According to PET-MAD-S 1.6 (machine-learned potential), In3NPSb [P3m1] has a formation energy per atom of 0.02 eV per atom.

At the DFT (PBEsol) level, CoCu [P-6m2] shows a formation energy per atom of 0.16 eV per atom.

At the r2SCAN meta-GGA level, TiS [R-3m] (remark: doubtful: it includes the strain energy of another functional's geometry) shows a formation energy per atom of -1.50 eV per atom. Experimentally, TiS (P63/mmc) has a formation enthalpy of -63.4 kcal/mol (298 K).

According to PW91, LaTaCl8 [P2] (remark: doubtful: it includes the strain energy of another functional's geometry) has a formation energy per atom of -1.75 eV per atom.

At the DFT (PBE) level, ScTaN2 [P63/mmc] (remark: doubtful: it includes the strain energy of another functional's geometry) shows a formation energy per atom of -1.87 eV per atom.

According to TPSS, Ti2Pd3 [Cmcm] (remark: doubtful: it includes the strain energy of another functional's geometry) has a formation energy per atom of -0.59 eV per atom.

At the DFT (PBE) level, HfSnO4 [P-4m2] (remark: doubtful: it includes the strain energy of another functional's geometry) shows a formation energy per atom of -2.46 eV per atom.

According to DFT-LDA, ordered AlP0.375As0.625 [Pm] (remark: doubtful: it includes the strain energy of another functional's geometry) has a formation energy per atom of -0.51 eV per atom.

At the PBE+U level, CoTeO3 [Pnma] shows a formation energy per atom of -1.41 eV per atom.

According to DFT (PBEsol), Ga2AlAs3 [Cm] (Cm ordering, 50% unlike pairs) has a formation energy per atom of -0.35 eV per atom.

According to PET-OMat-S (machine-learned potential), GaBP2 [P-4m2] has a formation energy per atom of -0.20 eV per atom.

At the vdW-DF level, Hf3V2Se6Te4 [P3m1] (remark: doubtful: it includes the strain energy of another functional's geometry) shows a formation energy per atom of -0.85 eV per atom.

At the PW91 level, InGaS2 [P4/mmm] shows a formation energy per atom of -0.48 eV per atom.

At the PBE+D3 level, SbO2 [Fm-3m] shows a formation energy per atom of -1.06 eV per atom. When Sb2O4 (orthorhombic, Pna21) is measured, the formation enthalpy is -214 kcal/mol (298 K).

According to PW91, SiPb [Pm-3m] has a formation energy per atom of 0.59 eV per atom.

According to r²SCAN+D3(BJ)-ATM, Y3AlO6 [Cm] (remark: doubtful: it includes the strain energy of another functional's geometry) has a formation energy per atom of -3.56 eV per atom.